Simulation summary

reaction Ru(C6H6)(tmm)(g) + 4 O2(g) → Ru(s) + C6H6(g) + 4 CO2(g) + 3 H2(g), tmm: trimethylenemethane
functional: optB88-vdW//rev-vdW-DF2
remark: this method missed its lab check, putting depositions too far uphill
ΔE$_{elec}$ of reaction: -17.52 eV
Δ$_{r}$G at 200 °C, p$_{i}$ = 1 bar for every gas: -19.59 eV
Δ$_{r}$G at 300 °C, p$_{i}$ = 1 bar for every gas: -19.93 eV
Δ$_{r}$G at 400 °C, p$_{i}$ = 1 bar for every gas: -20.29 eV